Computed values

At the rVV10 level, La2TeSeS (P2/m) (remark: doubtful) shows a harmonic average of the effective mass of holes over crystal directions of 0.873 mₑ. At the r²SCAN+D3(BJ) level, Lu2Si2Se7 (C2/m) shows a harmonic average of the effective mass of holes over crystal directions of 0.552 mₑ. At the r²SCAN level, Ca2SrI6 (P-62m) (remark: doubtful) shows a harmonic average of the effective mass of holes over crystal directions of 2.231 mₑ. At the LDA level, CaMg2P2 (calcium magnesium phosphide) (P-3m1) shows a harmonic average of the effective mass of holes over crystal directions of 0.324 mₑ, a Hill-averaged shear modulus GH of 46.29 GPa, an E_VRH of 112.1 GPa, an elastic constant C11 of 130.0 GPa and an elastic constant C12 of 43.40 GPa. According to HSE, BeAl2SiN4 (I-42m) (remark: doubtful) has a harmonic average of the effective mass of holes over crystal directions of 0.691 mₑ. At the SOGGA level, PbFCl-type LaSeF shows a harmonic average of the effective mass of holes over crystal directions of 0.442 mₑ. According to mBJ, ordered Ge0.125Si0.875C (F-43m) has a harmonic average of the effective mass of holes over crystal directions of 0.503 mₑ. According to r²SCAN, YAgSeS (Cm) has a harmonic average of the effective mass of holes over crystal directions of 0.444 mₑ, a largest normal-mode wavenumber at the simulation cell's Brillouin-zone center of 281.4 cm⁻¹ and a formation energy referenced to the C2/m phases of YAgS2 and YAgSe2 of 7.705 meV per atom. According to LDA, K2MgSiTe4 (I-4) (remark: doubtful) has a harmonic average of the effective mass of holes over crystal directions of 0.525 mₑ. According to LDA, CaTlAlS4 (calcium thallium aluminum sulfide) (Cmcm) (remark: doubtful) has a harmonic average of the effective mass of holes over crystal directions of 1.407 mₑ. According to r²SCAN, CaMgSe2 (calcium magnesium selenide) (P4/mmm) has a harmonic average of the effective mass of holes over crystal directions of 0.383 mₑ and a structural energy difference relative to the R-3m form of 47.22 meV per atom. At the GGA-PBEsol level, Li4BaAs2 (lithium barium arsenide) (R-3m) shows a harmonic average of the effective mass of holes over crystal directions of 0.379 mₑ, a Hill-averaged shear modulus GH of 30.17 GPa, an E_VRH of 71.48 GPa, an elastic constant C11 of 86.86 GPa and an elastic constant C12 of 15.98 GPa.